Calculated properties

## monoclinic ZrTeS2 (space group P2_1/m), at 300 K
r2SCAN+rVV10 results
median mean free path (MFP) of heat-conducting phonons: 55 nm
thermal-conductivity-weighted median phonon group velocity: 2.3 km s⁻¹
median lifetime of the phonons responsible for heat conduction: 20 ps

## Ba2TiSe4 (space group P21/m), at 600 K
r2SCAN+rVV10 results
median mean free path (MFP) of heat-conducting phonons: 6.9 nm
thermal-conductivity-weighted median phonon group velocity: 1.8 km s⁻¹
median lifetime of the phonons responsible for heat conduction: 3.4 ps

## SrVSi2O6 (space group C2/c), at 300 K
r2SCAN+U results
median mean free path (MFP) of heat-conducting phonons: 24 nm
thermal-conductivity-weighted median phonon group velocity: 3.3 km s⁻¹
median lifetime of the phonons responsible for heat conduction: 7.1 ps

## monoclinic Sn3(P2O7)2 (space group P2_1/c), at 600 K
r2SCAN results
median mean free path (MFP) of heat-conducting phonons: 9.9 nm
thermal-conductivity-weighted median phonon group velocity: 1.9 km s⁻¹
median lifetime of the phonons responsible for heat conduction: 4.7 ps

## monoclinic GeTeSe (space group C2/m), at 300 K
r2SCAN+rVV10 results
median mean free path (MFP) of heat-conducting phonons: 11 nm
thermal-conductivity-weighted median phonon group velocity: 2.0 km s⁻¹
median lifetime of the phonons responsible for heat conduction: 3.8 ps

## orthorhombic Ba3Sr4O7 (space group Immm), at 300 K
r2SCAN results
median mean free path (MFP) of heat-conducting phonons: 10 nm
thermal-conductivity-weighted median phonon group velocity: 2.5 km s⁻¹
median lifetime of the phonons responsible for heat conduction: 4.1 ps

## ZnGa2S4 (space group P-42m), at 300 K
r2SCAN results
median mean free path (MFP) of heat-conducting phonons: 130 nm
thermal-conductivity-weighted median phonon group velocity: 2.8 km s⁻¹
median lifetime of the phonons responsible for heat conduction: 40 ps

## MnSbSe2I (space group C2/m), at 300 K
r2SCAN+rVV10 results
median mean free path (MFP) of heat-conducting phonons: 10 nm
thermal-conductivity-weighted median phonon group velocity: 1.6 km s⁻¹
median lifetime of the phonons responsible for heat conduction: 6.5 ps

## monoclinic Sr5CaTe6 (space group C2/m), at 300 K
r2SCAN+rVV10 results
median mean free path (MFP) of heat-conducting phonons: 32 nm
thermal-conductivity-weighted median phonon group velocity: 1.8 km s⁻¹
median lifetime of the phonons responsible for heat conduction: 17 ps

## tetragonal Na2HgO2 (space group I4/mmm), at 300 K
r2SCAN results
median mean free path (MFP) of heat-conducting phonons: 25 nm
thermal-conductivity-weighted median phonon group velocity: 2.1 km s⁻¹
median lifetime of the phonons responsible for heat conduction: 12 ps

## rhombohedral Mn2InTaO6 (space group R3), at 600 K
r2SCAN+U results
median mean free path (MFP) of heat-conducting phonons: 25 nm
thermal-conductivity-weighted median phonon group velocity: 3.0 km s⁻¹
median lifetime of the phonons responsible for heat conduction: 6.1 ps

## Co3V2O8 (space group Cmc21), at 600 K
r2SCAN+U results
median mean free path (MFP) of heat-conducting phonons: 21 nm
thermal-conductivity-weighted median phonon group velocity: 3.3 km s⁻¹
median lifetime of the phonons responsible for heat conduction: 5.5 ps

## orthorhombic Ba2OI2 (space group Ibam), at 300 K
r2SCAN+rVV10 results
median mean free path (MFP) of heat-conducting phonons: 7.8 nm
thermal-conductivity-weighted median phonon group velocity: 1.5 km s⁻¹
median lifetime of the phonons responsible for heat conduction: 5.2 ps

## zinc blende cadmium(II) sulfide (space group F-43m), at 300 K
r2SCAN results
median mean free path (MFP) of heat-conducting phonons: 170 nm
thermal-conductivity-weighted median phonon group velocity: 1.9 km s⁻¹
median lifetime of the phonons responsible for heat conduction: 78 ps

## chalcopyrite BeGeP2, at 300 K
r2SCAN results
median mean free path (MFP) of heat-conducting phonons: 520 nm
thermal-conductivity-weighted median phonon group velocity: 3.8 km s⁻¹
median lifetime of the phonons responsible for heat conduction: 130 ps

## tetragonal GeS2 (germanium(IV) sulfide) (space group I-42d), at 600 K
r2SCAN results
median mean free path (MFP) of heat-conducting phonons: 18 nm
thermal-conductivity-weighted median phonon group velocity: 2.2 km s⁻¹
median lifetime of the phonons responsible for heat conduction: 7.6 ps